Simulation summary

rVV10 gives Na2Zn3(SeO3)4 (C2/c, no. 15) a formation energy from the elements of -1.3 eV/atom.

Experiment gives CuSe (P63/mmc) a formation enthalpy of -39.5 kJ/mol (298 K). MACE-MPA-0 (a learned potential that was trained on PBE), at its own relaxed structure and not DFT's gives klockmannite CuSe (P63/mmc) a formation energy from the elements of -0.1 eV/atom.